First-principles data

HSE06+D3(BJ)//r2SCAN+rVV10 predicts that a 4-atom Mn cluster on α-cristobalite SiO2(101) with 4.9 single silanols per nm² (lowest form found, unreacted with the surface) (remark: the same calculation in r2SCAN+rVV10 missed its lab check; rests on an intact structure that is metastable against reacting with the surface; the program warned about an electronic state; its magnetic state differs between methods) has a binding energy per atom relative to isolated adatoms (positive = bound) of 0.51 eV.
r²SCAN gives the F<sub>i</sub>–F<sub>i</sub> complex in m-HfO<sub>2</sub> (charge state -2) an average net Bader charge of 2 oxygen atoms at a distance of 5.3 Å from the defect centre of -1.27 e.
r²SCAN gives an O atom (bonded to 2 In and 1 Ga; 2.28 Å from the defect) at interstitial H (charge +1; as a hydroxyl; nearest metals In at 2.5 Å, In at 2.7 Å, Ga at 2.7 Å, In at 2.8 Å and In at 2.9 Å) in a-InGaZnO (In:Ga:Zn = 10:1:1) (remark: not checked against measurements; a learned potential made the glass; includes a lasting rearrangement of the glass; without the cell's charged background, about 0.2 eV higher per unit of positive charge; with the core hole its sign may differ) an O 1s binding energy shift in the initial-state approximation, relative to the O mean in the pristine film of -0.10 eV and an O 1s binding energy shift in the initial-state approximation, relative to the same atom without the defect of 0.39 eV.
r2SCAN+rVV10 gives W_6/ML-MoTe<sub>2</sub> (ML = monolayer) (most stable flat-lying geometry) a minimum intra-cluster W-W bond length of 2.24 angstrom, a shortest adsorbate–Te(surface) distance of 2.65 angstrom, a cluster net charge from Bader analysis of 0.82 e, a net spin magnetisation of the cluster by Hirshfeld partitioning of 0.6 μB and an E<sub>adh</sub>, frozen free-cluster reference (positive = bound) of 5.57 eV.
r2SCAN-D4//ωB97X-D3(BJ) gives the gas-phase ion-pair formation e⁻ + SnMe2F2 → SnMeF2⁻ + CH3⁺ + e⁻ (remark: not checked against measurements) a 0 K thermochemical limit for the reaction of 10.07 eV.
ωB97X-D3(BJ) predicts that gaseous IF3⁺ (doublet, cation of: iodine trifluoride) has a stockholder (Hirshfeld) charge on I of 1.21 e, a minimum Hirshfeld atomic charge q(F) of -0.09 e, a maximum Hirshfeld partial charge among the F atoms of -0.03 e, a Hirshfeld spin population on the I atom of 0.66, a lowest Hirshfeld spin population (N<sub>α</sub> − N<sub>β</sub>) on one F atom of 0.06 and a highest Hirshfeld-partitioned spin population at a single F center of 0.14.
r2SCAN+rVV10 gives the reaction O-H* + SiMe3(NEt2) → O-SiMe3* + HNEt2 (SiMe3(NEt2) = (diethylamino)trimethylsilane) on amorphous Al2O3 with 7.2 OH per nm² (1.11 nm² cell) (remark: one patch of a glass that a learned potential made; the slab has a lower form) a final-state (FS) bond length of the new Si–O bond of 1.68 angstrom.
GGA-PBEsol predicts that a supported Ru_2 cluster on bare m-ZrO<sub>2</sub>(-111) (lowest-energy isomer identified, without surface reaction) (remark: the same calculation in r2SCAN+rVV10 missed its lab check) has an E<sub>form</sub> per atom (vs. bulk metal) of 3.50 eV and an E<sub>b</sub>/n relative to isolated gas-phase atoms (positive = bound) of 4.27 eV.
harmonic transition-state theory on RPBE//rev-vdW-DF2 gives the reaction SiH4* → SiH3* + H* on Mo(110) precovered with 7.1 F per nm² (1.12 nm² cell) (remark: the layer rearranges into a higher form than its reference, and a lower one may exist; an adsorbed state may be short-lived; it may split as it lands) a log10(k<sub>f</sub>/s⁻¹) at 200 °C of 12.7, a log10(k<sub>f</sub>/s⁻¹) at 300 °C of 12.7 and a log10(k<sub>f</sub>/s⁻¹) at 400 °C of 12.8.
r2SCAN+rVV10 predicts that a Ru<sub>i</sub> center in 2H-WSe<sub>2</sub> has a r<sub>min</sub>(Ru–Se), charge state q = +2 of 2.50 angstrom and a r<sub>min</sub>(Ru–Se), charge state q = +1 of 2.36 angstrom.
HSE06 (relaxed in HSE06) predicts that the N dopant at the O site of amorphous In-Zn-O with cation ratio In:Zn = 1:2 (in place of an O atom that was bonded to two Zn (1.95, 1.98 Å) and two In (2.17, 2.28 Å)) (remark: a learned potential made the glass; not checked against measurements, and a related check on crystals missed; one site in one model) has a (0/+) defect level below the bottom of the conduction band of 0.60 eV, a (−/0) defect level below the bottom of the conduction band of 0.17 eV, a (−/+) defect level above the top of the valence band of 1.69 eV, a (0/+) defect level above the top of the valence band of 1.47 eV and a (−/0) defect level above the top of the valence band of 1.90 eV.
r²SCAN gives an O atom (bonded to 1 In and 3 Zn; 3.57 Å from the defect) at interstitial H (charge -1; as H on metal; nearest metals In at 1.8 Å, Zn at 1.9 Å, In at 2.5 Å, In at 2.8 Å and Zn at 2.8 Å) in amorphous oxide of In and Zn in the atomic ratio 1:1 (remark: such values missed their lab check; a learned potential made the glass; usually not the lowest form at this charge) a ¹⁷O NMR quadrupolar coupling parameter C_Q of -2.35 MHz and an electric field gradient asymmetry parameter of 0.38.
ωB97M-V//r2SCAN+rVV10 gives Al(CH3)2Cl on mono-Cl-terminated Si(100)-2×1 (one Cl per dimer atom) (associative (non-dissociative) adsorption at 0.85 nm⁻²) (remark: not checked against measurements; counts from the monomer, though the vapour can be largely dimers; at best metastable, as a reacted form is lower in r2SCAN+rVV10) an adsorption energy (negative if bound) of -0.44 eV.
r2SCAN ΔSCF on r2SCAN+rVV10 geometries predicts that an O atom (in ClMoO2; bonded to Mo) of the adsorbed product of the step MoO2Cl2 → MoO2Cl* + Cl* on clean (111) surface of platinum (adsorbed at a surface density of 0.94 × 10¹⁴ per cm²) (remark: not checked against measurements; the program warned about the relaxation's electronic state; the product may have lower forms) has an O 1s CLS vs. Mo-bonded O in gas-phase MoO<sub>2</sub>Cl<sub>2</sub> (WF of the adsorbate-free surface added) of -2.91 eV, an O 1s initial-state shift vs. Mo-bound O in MoO<sub>2</sub>Cl<sub>2</sub>(g), adsorbate-free surface work function added of -0.16 eV and a final-state component ΔE<sub>final</sub> of the O 1s shift from O bonded to Mo in MoO<sub>2</sub>Cl<sub>2</sub> gas, after addition of the work function of the surface without adsorbate of -2.75 eV.
HSE06 ΔSCF on r2SCAN geometries gives an O atom (of a hydroxyl; neighbours Ga at 1.88 Å (which has 4 O), In at 2.14 Å (5 O); H at 1.002 Å; 1.0 Å from the defect) at interstitial H (charge -1; as a hydroxyl; nearest metals Ga at 2.4 Å, Zn at 2.7 Å, In at 2.7 Å, In at 2.9 Å and Ga at 2.9 Å) in amorphous InGaZnO4 of low density (4.75 g/cm³) (remark: a learned potential made the glass; it may ionize in a larger cell; metals trap two of the electrons, and in HSE06 such forms are almost never as stable as charge +1; without the cell's charged background, about 0.2 eV higher per unit of positive charge) an O 1s chemical shift in binding energy, referenced to the average of all O sites in the defect-free film of 0.65 eV.
r²SCAN predicts that InGaZnO4 (R3m) with Mg on 6.25% of the Zn sites (7.7×10²⁰ cm⁻³) (crystal with Ga and Zn in separate layers, periodic array of neutral dopants, at the undoped r2SCAN lattice, no spin-orbit coupling) (remark: not checked against measurements) has a doped-to-undoped conduction band velocity ratio at the filling level for one electron per dopant, corrected for supercell band folding of 0.99, an unfolded conduction-band spectral weight at the Fermi level expected for one electron per dopant of 100 %, a site-projected CB weight on Mg (at the filling level for 1 electron/dopant) of 0.1 % and a projection of the pristine host conduction band onto the atom the dopant replaces, at the Fermi energy assuming one electron per dopant of 0.5 %.